Computed values

DFT-r2SCAN gives the (11-20) surface of BaPtTe [P63/mmc] (9.2 Å film) a surface energy γ of 0.5 J m⁻².
DFT-PBEsol predicts that the (010) surface of SrCuMnSe3 [P21/m] (7.8 Å film) has a surface energy γ of 0.5 J m⁻².